Simulation summary

Task: estimate the HSE06 hybrid DFT result for Ta4In in C2/m.
Answer: electronic density of states near the Fermi level (within about 0.2 eV) 0.674 states/eV per atom

Q: What does DFT (PBEsol) give for the (100) surface of BaCaPt in P4/nmm (7.1 Å film)?
A: The electronic density of states near the Fermi level (within about 0.2 eV) is 0.357 states/eV per atom.